Simulation summary

At the PBEsol level, Ca2Zn2SiGe in P-6m2 shows an electronic density of states near the Fermi level (within about 0.2 eV) of 0.234 states/eV per atom, a Voigt–Reuss–Hill shear modulus of 44.01 GPa, a Young's modulus (Voigt–Reuss–Hill average) of 105.0 GPa, a single-crystal elastic constant C11 of 155.8 GPa, a single-crystal elastic constant C12 of 36.19 GPa and a single-crystal elastic constant C13 of 31.74 GPa.

At the HSE06 level, BaAgSn3 in I4mm shows an electronic density of states near the Fermi level (within about 0.2 eV) of 0.233 states/eV per atom.

At the CHGNet 0.3.0 (machine-learned potential) level, SrLu2S2H4 in I4/mmm (remark: without LO-TO splitting) shows a maximum zone-center phonon frequency (no LO-TO splitting) of 1167 cm⁻¹.

At the HSE06 level, CdPtSn2O6 in Cmmm (uniaxial strain ε = -1.5% along [001]) shows a volume of 12.4 Å³/atom.

At the PBEsol level, Ag2SnCdCl6 in R3 shows a volume of 24.7 Å³/atom.

At the r2SCAN-L level, PdSbAs in Pmn2_1 (+0.8% (001) biaxial strain) shows an electronic density of states near the Fermi level (within about 0.2 eV) of 0.405 states/eV per atom, an elastic strain energy of 1.506 meV per atom and a ⟨σ∥⟩ (tension positive) of 1.404 GPa.

According to MVS, SrMn2P2 in P-3m1 has an electronic density of states near the Fermi level (within about 0.2 eV) of 0.703 states/eV per atom, a spin polarization P close to the Fermi level of -29.22 % and a max. atomic spin moment ms of 2.801 μ_B.

At the PBEsol level, MgGaAlSeSTe2 in P1 shows a longitudinal wave velocity of the polycrystalline aggregate of 3.601 km/s, a polycrystalline shear wave velocity of 1.996 km/s and a θD from elastic constants of 219.4 K.